{"compound": "H2Cd2O3", "system": "neutral v_H in a sheet, 28-atom cell", "method": "DFT-PBEsol", "net spin moment of the cell [μB]": 1, "largest spin moment on one atom [μB]": 0.393}
{"compound": "W3MoS6Te2", "space_group": "P3m1", "system": "neutral v_S (site 4 of 6), 36-atom cell", "method": "r²SCAN+D3(BJ)", "remark": "doubtful", "net spin moment of the cell [μB]": 0.168, "largest spin moment on one atom [μB]": 0.038}
{"compound": "BaAl4O7", "space_group": "C2/c", "system": "Zn substituting for Al (site 2 of 2), 1 in 8", "method": "WC", "net spin moment of the cell [μB]": 1, "largest spin moment on one atom [μB]": 0.219}
{"compound": "InGa4Al2As7", "space_group": "R3m", "system": "neutral Al_As (site 5 of 7), 42-atom cell", "method": "PBEsol+D3", "remark": "doubtful: the moment doesn't fit the electron count, so bands are partly filled on this k-mesh", "net spin moment of the cell [μB]": 0.932, "largest spin moment on one atom [μB]": 0.070}
{"compound": "lithium aluminum diselenide", "space_group": "Pna21", "system": "neutral v_Al, 32-atom cell", "method": "DFT-PBEsol", "net spin moment of the cell [μB]": 1, "largest spin moment on one atom [μB]": 0.256}
{"compound": "LT-TiPtGe", "system": "Mo_Ge, 1 in 8", "method": "DFT-PBEsol", "net spin moment of the cell [μB]": 2, "largest spin moment on one atom [μB]": 0.860}
{"compound": "ZnBi2F12", "system": "neutral v_F (site 3 of 6) in a sheet, 30-atom cell", "method": "DFT (LDA)", "remark": "doubtful", "net spin moment of the cell [μB]": 0.492, "largest spin moment on one atom [μB]": 0.138}
{"compound": "indium pyrosilicate", "space_group": "C2/m", "system": "Li_In, 1 in 6", "method": "DFT (r2SCAN)", "net spin moment of the cell [μB]": 2, "largest spin moment on one atom [μB]": 0.309}